{"formula": "reaction Mo(CH2CHCH2)Cp(CO)2* + O* → Mo(CH2CCH2)Cp(CO)2* + OH* on Mo(321)", "xc": "harmonic transition-state theory on RPBE//rev-vdW-DF2", "remark": "the barrier may be far too high, as the path may not begin at the reactant's lowest pose; only an estimate, as no saddle converged", "200 °C forward rate constant per site at unit coverages, log10(k/s⁻¹)": -1.3, "300 °C forward rate constant per site at unit coverages, log10(k/s⁻¹)": 1.4, "400 °C forward rate constant per site at unit coverages, log10(k/s⁻¹)": 3.3, "log10 of the backward rate constant in site⁻¹ s⁻¹ at 300 °C and unit coverages": 2.0}
{"formula": "CH3CHC(a) → CH2CHC(a) + H(a) on the Rh(111) facet", "xc": "harmonic transition-state theory on RPBE//rev-vdW-DF2", "log10 k_fwd (s⁻¹) at 200 °C": 4.2, "log10 k_fwd (s⁻¹) at 300 °C": 5.6, "log10 k_fwd (s⁻¹) at 400 °C": 6.7, "log10 of the backward rate constant in site⁻¹ s⁻¹ at 300 °C and unit coverages": 7.7}
{"formula": "the reaction CH3C(O)CHC(CH2)O* → CH2C(O)CHC(CH2)O* + H* on Ru(10-11)", "xc": "harmonic transition-state theory on optB88-vdW//rev-vdW-DF2", "remark": "the same calculation in rev-vdW-DF2 missed its lab check on barriers", "log10 k_fwd (s⁻¹) at 200 °C": 10.1, "log10 k_fwd (s⁻¹) at 300 °C": 10.6, "log10 k_fwd (s⁻¹) at 400 °C": 10.9, "log10 of the backward rate constant in site⁻¹ s⁻¹ at 300 °C and unit coverages": 6.4}